DFT results

We ran r²SCAN on interstitial titanium (Ti_{i}) in monoclinic HfO2 (net spin moment: 0 μB for charge +2, 1 μB for charge +1) (remark: the spin is unsure) and found that its mass-weighted structural difference ΔQ = (Σ mi ΔR_i²)^½ between charge states +2 and +1 is 1.89 amu^½ Å and its largest atomic displacement between the +2 and +1 charge states is 0.14 Å. We ran DD-r2SCAN on Ag on Si's site next to interstitial H in diamond cubic Si (space group Fd-3m) (net spin 1 μB at charge -1 and 0 μB at charge -2) (remark: this level is far from its measurements) and found that its mass-weighted structural difference ΔQ = (Σ mi ΔR_i²)^½ between charge states -1 and -2 is 1.57 amu^½ Å and its largest atomic displacement between the -1 and -2 charge states is 0.10 Å. We ran HISS on lithium replacing gallium (Li_{Ga}) in wurtzite GaN (net spin moment: 3 μB for charge +1, 2 μB for charge 0) (remark: the same atoms are lower as another defect; the spin is unsure) and found that its mass-weighted structural difference ΔQ = (Σ mi ΔR_i²)^½ between charge states +1 and 0 is 1.93 amu^½ Å and its largest atomic displacement between the +1 and 0 charge states is 0.16 Å. We ran DD-r2SCAN on selenium replacing oxygen (Se_{O}) in alpha-quartz SiO2 (space group P3221, trigonal) (total magnetic moment 2 μB for q = +2 and 1 μB for q = +1, metastable configuration at q = +1) (remark: the spin is unsure) and found that its mass-weighted structural difference ΔQ = (Σ mi ΔR_i²)^½ between charge states +2 and +1 is 3.03 amu^½ Å and its largest atomic displacement between the +2 and +1 charge states is 0.26 Å.